Calculated properties

Within DD-PBE0 on HSE06 geometries, an interstitial W atom (W(i)) in 4H-SiC [P63mc, No. 186] (4H polytype, charge +1, spin 1/2, about C3v symmetry, nucleus: C with 4 Si at 1.82 to 2.05 Å and 1 W at 2.19 Å, 2.19 Å from the atom with the most spin, mean of 3 alike) is found to have an isotropic ¹³C hyperfine coupling constant of -0.19 MHz, a dipolar part of the ¹³C hyperfine interaction, (A∥ − A_iso)/2 of 5.49 MHz and a spin density integrated over the atom's Voronoi cell of 0.067 electrons.

Interstitial H in C [Fd-3m] (charge 0, spin 1/2, about D3d symmetry, nucleus: C with 1 H at 1.13 Å and 3 C at 1.48 to 1.49 Å, with the most spin, mean of 2 alike) was studied in r²SCAN on HSE06 geometries (remark: in a test radical the isotropic part was over 25% off the all-electron value), where its isotropic ¹³C hyperfine coupling constant equals 146 MHz and its dipolar part of the ¹³C hyperfine interaction, (A∥ − A_iso)/2 equals 53.0 MHz.